DFT results

With HSE06, we obtain for CsRbLi2HfSe4 [P2] (remark: doubtful: it includes the strain energy of another functional's geometry) a ΔH_mix relative to Cs₂Li₂HfSe₄ (C222) and Rb₂Li₂HfSe₄ (C222) of 1.026 meV atom⁻¹.